DFT results

Crystal	Space group	Method	Result
rubidium lithium hafnium telluride (Rb2Li2HfTe4)	No. 21	r2SCAN+rVV10	electron m* (∥ a) 0.70 m_0; electron effective mass along the c axis 1.3 m_0; b-axis electron effective mass 1.8 m_0
sodium bismuth neptunium telluride (Na3Bi2NpTe6)	No. 12	r2SCAN+rVV10	electron m* (∥ a) 0.64 m_0; b-axis electron effective mass 0.65 m_0; electron effective mass perpendicular to the ab plane 4.2 m_0
magnesium scandium uranium nitride (Mg2ScUN4)	No. 10	r2SCAN	electron effective mass along [101] 4.6 m_0; b-axis electron effective mass 9.9 m_0; electron effective mass along [10−1] 15 m_0
copper gold aluminum telluride (CuAuAl2Te4)	No. 31	r2SCAN+rVV10	electron m* (∥ a) 0.13 m_0; electron effective mass along the c axis 0.17 m_0; b-axis electron effective mass 0.20 m_0
Ni(NO3)2·6H2O	No. 2	r2SCAN+U+rVV10	effective electron mass at 12° to the a* axis 6.8 m_0; m_e* at 3° from b 9.2 m_0
Zn2P4O12·8H2O	No. 2	r2SCAN	m_e* (17° from [1−10]) 0.50 m_0; effective electron mass at 15° to the c direction 0.51 m_0; m_e* (26° from [111]) 0.53 m_0
C10H8MnO6	No. 15	r2SCAN+rVV10	effective electron mass at 4° to the a* axis 3.4 m_0; effective electron mass at 4° to the c direction 13 m_0; b-axis electron effective mass 25 m_0
VScTe2O8	No. 14	r2SCAN+rVV10	conduction-band effective mass at 2° from the a axis 1.4 m_0; b-axis electron effective mass 3.1 m_0; m_e* (2° from c*) 13 m_0
MgBF5	No. 15	r2SCAN	effective electron mass at 7° to the a* axis 0.60 m_0; b-axis electron effective mass 0.62 m_0; effective electron mass at 7° to the c direction 0.63 m_0
C7H3AgN2O2S	No. 14	r2SCAN+rVV10	b-axis electron effective mass 2.2 m_0; electron effective mass along [10−1] 2.9 m_0; m_e* (25° from [101]) 5.5 m_0
thallium promethium terbium selenide (Tl2PmTbSe4)	No. 10	r2SCAN+rVV10	electron m* (∥ a) 0.48 m_0; b-axis electron effective mass 0.66 m_0; electron effective mass perpendicular to the ab plane 6.1 m_0
AgGaSe2O8	No. 12	r2SCAN	b-axis electron effective mass 0.34 m_0; conduction-band effective mass at 3° from the a axis 0.47 m_0; m_e* (3° from c*) 0.52 m_0
Sr3Hf2TiO9	P-3m1	r2SCAN	in-plane (ab) electron effective mass 0.88 m_0; electron effective mass along the c axis 0.92 m_0
KLuP2O7 (potassium lutetium diphosphate)	No. 14	r2SCAN	m_e* (15° from [10−1]) 0.52 m_0; b-axis electron effective mass 0.53 m_0; m_e* (7° from [101]) 0.58 m_0
gadolinium copper oxide (GdCuO2)	No. 194	r2SCAN	in-plane (ab) electron effective mass 0.96 m_0; electron effective mass along the c axis 1.5 m_0
potassium magnesium neptunium telluride (KMgNpTe3)	No. 11	r2SCAN+rVV10	b-axis electron effective mass 0.94 m_0; conduction-band effective mass at 2° from the a axis 1.0 m_0; m_e* (2° from c*) 5.1 m_0